Computed values

We ran r2SCAN+rVV10 on TlPu2Br6 (space group P-31m, No. 162) and found that its density-of-states mass of conduction electrons is 15 m_0, its CB effective density of states at 300 K is 1.5e+21 cm⁻³, its separation between the lowest conduction band and the next one of the same spin is 0.19 eV, its effective hole mass for density of states calculations is 20 m_0, its hole effective density of states (Nv) at 300 K is 2.2e+21 cm⁻³ and its energy offset ΔE to the next same-spin valence band is 0.41 eV. We ran r2SCAN+rVV10 shifted to the HSE06 gap on vacancy-ordered double perovskite Cs2SnBr6 (space group Fm-3m, No. 225) and found that its α at 589 nm (direct transitions only) is 0.00 per μm and its ideal solar cell efficiency for a 0.5 μm thick absorber with direct absorption only is 6.3 %. We ran r2SCAN+U on AgMgVCl6 (space group P-31c, No. 163) and found that its formation energy is -1.5 eV/atom. When Rb6NpO6 (space group R-3, No. 148) is calculated with r2SCAN+U, the μ_0M_s is 0.042 T. We ran DFT-r2SCAN on PdAg6Au12 (space group R-3, No. 148) and found that its mean atomic volume is 17 Å^3/atom. When VNiGa (space group P63/mmc, No. 194) is calculated with DFT-r2SCAN, the net spin moment is 0.0 μB per atom. When Rb2AgCl3 (space group Pnma, No. 62) is calculated with r2SCAN+rVV10, the K/μ is 2.29, the longitudinal sound velocity vL is 3.04 km s⁻¹, the transverse sound velocity is 1.60 km s⁻¹, the mean sound speed is 1.78 km s⁻¹, the T_Debye is 172 K and the minimum lattice thermal conductivity is 0.36 W/(m K). When Ru2MnGa (space group P4/mmm, No. 123) is calculated with DFT-r2SCAN, the mean atomic volume is 13 Å^3/atom.